DFT results

OsVO4 (I41md) by r2SCAN+U => energy of formation -1.83 eV/atom
LiAsSe2 (Cc) by DFT (r2SCAN) => density 4.37 g/cm³, energy above competing phases -14 meV/atom, cohesive energy 3.01 eV/atom
hafnium oxide Hf<sub>3</sub>O<sub>4</sub> (Cmc2<sub>1</sub>, orthorhombic) by DFT (r2SCAN) => calculated band gap 0.00 eV
Co2Sn5 (C2/c) by r2SCAN+DMFT at 600 K with a fixed double counting, paramagnetic => paramagnet's gap by DMFT 0.0 eV, mass enhancement by DMFT 1.23, electronic heat capacity coefficient γ by DMFT, per formula unit 10.5 mJ/(mol K²), largest instantaneous local moment along one axis by DMFT 1.37 μB, paramagnet's largest lasting local moment along one axis by DMFT 0.13 μB
TiMo6Mn (R-3m) by DFT (PBEsol) => energy of formation -0.04 eV/atom
B3 BeTe by DFT (r2SCAN) => shear modulus 43 GPa, Young's modulus 103 GPa
AsCo<sub>3</sub>Ge<sub>2</sub>Sc<sub>3</sub> (P-62m, hexagonal) by DFT (PBEsol) => volume 14.7 Å³/atom
nickel gallium oxide NiGaO<sub>3</sub> (Ibca, orthorhombic) by r2SCAN+U => volume 9.7 Å³/atom